- orthorhombic PtSiSb (space group Pbca): DFT-HSE06 calculated band gap Eg 0.39 eV
- cubic MgTi4O8 (space group F-43m): DFT-PBEsol calculated band gap Eg 0.00 eV